{"compound": "amorphous Al2O3 with 7.2 OH per nm²", "system": "reaction [C4H9O3P]H* + Ru(EtCp)2 → [C4H9O3P]Ru(EtCp)* + EtCpH (Ru(EtCp)2 = bis(ethylcyclopentadienyl)ruthenium) at a full inhibitor layer of butylphosphonic acid (bound by BuPO3H2 + OH* → PC4H10O3* + H2O; 5.4 per nm²), less one molecule per cell,, 1.11 nm² cell, gas at 10 Pa", "method": "transition-state theory on HSE06-D3(BJ)//r2SCAN+rVV10", "remark": "not checked against measurements; one patch of a glass that a learned potential made; the reference layer relaxed to a lower form; the slab has a lower form; with estimated vibrations", "log10 of the net rate per site in s⁻¹, ignoring competing reactions (150 °C)": -24.1, "log10 of the net rate per site in s⁻¹, ignoring competing reactions (250 °C)": -19.9, "log10 of the net rate per site in s⁻¹, ignoring competing reactions (350 °C)": -17.1}
{"compound": "a-SiO2 with an OH site density of 4.1 sites/nm²", "system": "reaction O-[C8H11O2Si]* + MoO2Cl2 → O-MoOCl2(O[C8H11O2Si])* at a full inhibitor layer of trimethoxy(phenyl)silane (bound by SiPh(OMe)3 + H* → SiC8H11O2* + CH4O; 2.1 per nm²), less one molecule per cell,, surface cell area 1.45 nm², p = 10 Pa", "method": "transition-state theory on optB88-vdW//r2SCAN+rVV10", "remark": "not checked against measurements; one patch of a glass that a learned potential made; the product can fall back, so it assumes a further step that takes 1 s; the reference layer relaxed to a lower form; the slab has a lower form; with estimated vibrations", "log10 of the net rate per site in s⁻¹, ignoring competing reactions (250 °C)": -11.6, "log10 of the net rate per site in s⁻¹, ignoring competing reactions (400 °C)": -12.1, "log10 of the net rate per site in s⁻¹, ignoring competing reactions (550 °C)": -12.4}
{"compound": "bare W(110) surface", "system": "reaction Hf(NMe2)4 → C8H23HfN4* + H* (by C-H scission; Hf(NMe2)4 = tetrakis(dimethylamido)hafnium) at a full inhibitor layer of butanal (bound by butanal → C4H7O* + ½ H2; 4.0 per nm²), less one molecule per cell,, surface cell area 1.48 nm², p = 10 Pa", "method": "transition-state theory on rev-vdW-DF2//r2SCAN+rVV10", "remark": "not checked against measurements; assumes that the H is carried off; with estimated vibrations", "log10 of the net rate per site in s⁻¹, ignoring competing reactions (150 °C)": -3.1, "log10 of the net rate per site in s⁻¹, ignoring competing reactions (250 °C)": -3.8, "log10 of the net rate per site in s⁻¹, ignoring competing reactions (350 °C)": -4.2}
{"compound": "amorphous Si3N4 with 4.3 NH2 and 4.3 NH per nm²", "system": "reaction N-H* + Mo(NtBu)2(NMe2)2 → N-Mo(NtBu)2(NMe2)* + HNMe2 (Mo(NtBu)2(NMe2)2 = bis(tert-butylimido)bis(dimethylamido)molybdenum), 2.33 nm² cell, gas at 10 Pa", "method": "transition-state theory on ωB97M-V//r2SCAN+rVV10", "remark": "r2SCAN+rVV10 missed its lab check on sticking probabilities; its edge-sharing tetrahedra may be unusually reactive; one patch of a glass that a learned potential made; the slab has a lower form", "log10 of the net rate per site in s⁻¹, ignoring competing reactions (150 °C)": -0.4, "log10 of the net rate per site in s⁻¹, ignoring competing reactions (250 °C)": -1.3, "log10 of the net rate per site in s⁻¹, ignoring competing reactions (350 °C)": -1.9, "log10 of the net rate per site in s⁻¹, ignoring competing reactions (450 °C)": -2.3}
{"compound": "bare Ru(0001) surface", "system": "reaction MoO2Cl2 → MoOCl2* + O* at a full inhibitor layer of butanethiol (bound by BuSH → C4H9S* + ½ H2; 5.7 per nm²), surface cell area 1.57 nm², p = 10 Pa", "method": "transition-state theory on rev-vdW-DF2//r2SCAN+rVV10", "remark": "not checked against measurements; from a constrained structure, not a true saddle; the inhibitors move aside, over an unknown barrier; the product can fall back, so it assumes a further step that takes 1 s; the top may be a constrained point on the way into the layer; with estimated vibrations", "log10 of the net rate per site in s⁻¹, ignoring competing reactions (250 °C)": -15.5, "log10 of the net rate per site in s⁻¹, ignoring competing reactions (400 °C)": -12.1, "log10 of the net rate per site in s⁻¹, ignoring competing reactions (550 °C)": -10.7}
{"compound": "a-HfO2 with an OH site density of 6.7 sites/nm²", "system": "reaction O-[C4H12NSi]* + HfCl4 → O-HfCl3* + [C4H12NSi]Cl at a full inhibitor layer of bis(dimethylamino)dimethylsilane (bound by SiMe2(NMe2)2 + H* → SiC4H12N* + C2H7N; 1.7 per nm²), less one molecule per cell,, surface cell area 1.19 nm², p = 10 Pa", "method": "transition-state theory on HSE06-D3(BJ)//r2SCAN+rVV10", "remark": "not checked against measurements; from a constrained structure, not a true saddle; one patch of a glass that a learned potential made; other bonds change too; with estimated vibrations", "log10 of the net rate per site in s⁻¹, ignoring competing reactions (150 °C)": -11.6, "log10 of the net rate per site in s⁻¹, ignoring competing reactions (250 °C)": -6.9, "log10 of the net rate per site in s⁻¹, ignoring competing reactions (350 °C)": -3.7}